We ran hybrid DFT (HSE06) on an iron substitutional on germanium in rutile GeO2 in P4_2/mnm, No. 136 (charge 0, spin 1, about D2h symmetry, nucleus: Fe with 6 O at 1.87 to 1.88 Å, part of the defect and with the most spin) (remark: transition-metal guests' couplings missed their lab check; the orbital term is left out, and may be large) and found that its ⁵⁷Fe isotropic HFC constant is -15.7 MHz and its iron-57 axial hyperfine constant (A∥ − A_iso)/2 is 11.8 MHz.